r2SCAN predicts that interstitial Be at the In core of the 30° Shockley partial in InP [F-43m] (Burgers vector 1/6⟨112⟩, line along ⟨110⟩, glide plane (111), core structure: glide set, with its core atoms paired along the line, one defect per 16.7 Å of line) has a distance from Be to its nearest atom (in the bulk, charge +2) of 2.22 Å and a Löwdin charge of Be (in the bulk, charge +2) of 1.46 e.